First-principles data

| Formula | Case | Theory | Remark | Energy relative to the wurtzite phase [meV per formula unit] |
|---|---|---|---|---|
| rock salt GaN with Mg on 6.25% of the cation sites and W on 2.08% of the cation sites | stress-free, one quasi-random Ga44Mg3WN48 cell | DFT (PBEsol) | the same calculation in r2SCAN+rVV10 missed its lab check | 727.2 |